DFT results

TiRu2AgAl2 [Cmmm] was studied in optB88-vdW, where its DOS near E_F (about ±0.2 eV) equals 0.553 states/eV per atom.
Co3Si [P63/mmc] was studied in DFT-LDA, where its DOS near E_F (about ±0.2 eV) equals 1.085 states/eV per atom.
fluorite-type cobalt disilicide [Fm-3m] (+2% (111) biaxial strain, out-of-plane dimension fixed) was studied in SCAN+rVV10, where its DOS near E_F (about ±0.2 eV) equals 0.338 states/eV per atom, its average v_F equals 7.605 10⁵ m/s, its strain energy equals 13.83 meV/atom and its direction-averaged in-plane stress σ_ip (positive for tension) equals 8.274 GPa.
Within DFT-LDA, Si4CGe3 [Amm2] (pressure: 3 GPa) is found to have a DOS near E_F (about ±0.2 eV) of 0.074 states/eV per atom.
TiRh5 [Cmmm] (+2% axial strain along [001] at fixed cross-section) was studied in DFT-LDA, where its DOS near E_F (about ±0.2 eV) equals 1.081 states/eV per atom, its strain energy equals 7.279 meV/atom and its uniaxial stress (tension positive) equals 8.127 GPa.
La4SnSe3 [I4/mmm] (uniaxially strained by +0.8% along [100]) was studied in hybrid DFT (HSE06), where its DOS near E_F (about ±0.2 eV) equals 0.347 states/eV per atom, its strain energy equals 0.875 meV/atom and its uniaxial stress (tension positive) equals 1.161 GPa.
Within hybrid DFT (HSE06), GaB3N3As [R3m] is found to have a DOS near E_F (about ±0.2 eV) of 0.034 states/eV per atom.
Within DFT (r2SCAN), MoAs2 (molybdenum diarsenide) [C2/m] (C2/m symmetry prior to optimization) is found to have a DOS near E_F (about ±0.2 eV) of 0.327 states/eV per atom, a shear modulus (VRH average) of 95.18 GPa, an E_VRH of 235.8 GPa, an isotropic Poisson ratio (VRH) of 0.239, a longitudinal sound velocity v_l (polycrystalline) of 5.883 km/s and a S-wave velocity of the polycrystalline material of 3.446 km/s.